PET-MAD-S 1.6+D3(BJ) (machine-learned potential) run on WMoS4 (Cmm2), sheet, 1 layer finished: cleaving energy = 0.49 J/m2
rev-vdW-DF2 run on MnIrCl6 (C2), sheet, 1 layer finished: cleaving energy = 0.22 J/m2
HSE06+D3 run on Re2STe3 (P-1), sheet, 2 layers finished: cleaving energy = 0.33 J/m2
r2SCAN+D3(BJ) run on Po2Bi2S (R-3m), atomically thin sheet, 2-layer-thick film finished: cleaving energy = 0.36 J/m2